Calculated properties

At the PBEsol level, NaCuZn2H6 (Fm-3m) (remark: doubtful: it includes the strain energy of another functional's geometry) shows a formation energy referenced to the Pm-3m phases of NaZnH3 and CuZnH3 of 8.452 meV atom⁻¹.